DFT results

When gas-phase protolytic ligand exchange between ScCl<sub>3</sub> and (CH<sub>3</sub>)<sub>3</sub>CNH<sub>2</sub> forming Sc((CH<sub>3</sub>)<sub>3</sub>CNH)Cl<sub>2</sub> and HCl is calculated with ωB97X-D3(BJ), the R_Sc–Cl (reacting bond in reactant 1) is 2.27 angstrom, the Mayer's bond order for the reacting scandium-chlorine bond in the first-listed reactant is 1.09, the Hirshfeld partial charge on the Sc atom of the first reactant is 0.70 e, the length of the reacting H–N bond in the second reactant is 1.02 angstrom and the H-N Mayer BO (reacting bond, reactant 2) is 0.99.

When vapor-phase SiF<sub>2</sub> insertion into a bond of ScCl<sub>3</sub> producing Sc(SiClF<sub>2</sub>)Cl<sub>2</sub> is calculated with ωB97X-D3(BJ), the R_Sc–Cl (reacting bond in reactant 1) is 2.27 angstrom, the Mayer's bond order for the reacting scandium-chlorine bond in the first-listed reactant is 1.09 and the Hirshfeld partial charge on the Sc atom of the first reactant is 0.70 e.

When the gas-phase abstraction ScCl3 + CH3 → ScCl2 + CH3Cl is calculated with ωB97X-D3(BJ), the R_Sc–Cl (reacting bond in reactant 1) is 2.27 angstrom, the Mayer's bond order for the reacting scandium-chlorine bond in the first-listed reactant is 1.09 and the Hirshfeld partial charge on the Sc atom of the first reactant is 0.70 e.

We ran ωB97X-D3(BJ) on the vapor-phase conversion of ScCl<sub>3</sub> and AlH<sub>3</sub> into ScHCl<sub>2</sub> and AlH<sub>2</sub>Cl by exchange of ligands and found that its R_Sc–Cl (reacting bond in reactant 1) is 2.27 angstrom, its Mayer's bond order for the reacting scandium-chlorine bond in the first-listed reactant is 1.09, its Hirshfeld partial charge on the Sc atom of the first reactant is 0.70 e, its length of the reacting Al–H bond in the second reactant is 1.59 angstrom, its Al-H Mayer BO (reacting bond, reactant 2) is 0.95 and its Hirshfeld charge on Al in the second reactant is 0.49 e.

We ran ωB97X-D3(BJ) on gaseous ScCl2(OiPr)⁻ (doublet, anion of: dichloro(isopropoxo)scandium) and found that its center-to-ligand Sc-Cl separation is 2.417 angstrom, its Sc–O interatomic distance is 1.916 angstrom, its θ_Cl-Sc-Cl is 122 ° and its Cl–Sc–O valence angle is 119 °.

When gaseous ScCl3(PMe3) is calculated with PBE0-D3(BJ), the interatomic distance between the central scandium atom and the chlorine atom of the ligand is 2.304 angstrom, the interatomic distance between the central scandium atom and the phosphorus atom of the ligand is 2.647 angstrom, the partial charge on the central Sc from IAO population analysis is 1.15 e and the QTAIM charge on the central Sc is 1.95 e.